First-principles data

Calculations on brookite TiO$_{2}$(010) (Pbca, free-standing slab, 4 cation layers) (indexed on a 9.2 × 5.4 × 5.1 Å cell, bare) with PBEsol on r²SCAN+rVV10 geometries (remark: not checked against measurements; these methods wrongly put other TiO2 phases below rutile) yield an energy relative to bulk rutile (P42/mnm) of 302.5 meV per cation and a total energy of the uncleaved crystal relative to that of bulk rutile (space group P42/mnm) of -41.9 meV per cation.